Calculated properties

We ran PET-OMat-S (machine-learned potential) on tetragonal ScFeAl2 [P4/mmm, tetragonal] (remark: doubtful: it relaxed to a cell whose proportions differ from the given one's by over 8%; without LO-TO splitting) and found that its top optical phonon is 350 cm-1.